Simulation summary

Cu (Fm-3m), interstitial I, I takes a site of Cu and pushes that atom out, under 1 bar each of HI and H2, if no compound forms
functional: r2SCAN+rVV10 on rescaled r2SCAN geometries
remark: not checked against measurements; the small cell strains the interstitial, raising its energy
log₁₀ solubility of I (I/host atomic ratio) at 100 °C: -91.0
log₁₀ solubility of I (I/host atomic ratio) at 400 °C: -52.2
log₁₀ solubility of I (I/host atomic ratio) at 800 °C: -34.1

W (Im-3m), I trapped at a vacancy, vacancies in equilibrium, under 1 bar of I2, if no compound forms
functional: r2SCAN+rVV10 on rescaled r2SCAN geometries
remark: not checked against measurements
log₁₀ solubility of I (I/host atomic ratio) at 100 °C: -72.9
log₁₀ solubility of I (I/host atomic ratio) at 400 °C: -42.6
log₁₀ solubility of I (I/host atomic ratio) at 800 °C: -28.4